- V2O3(SeO4)2 (C2/c, monoclinic): r²SCAN max. polar LO freq. 1100 cm⁻¹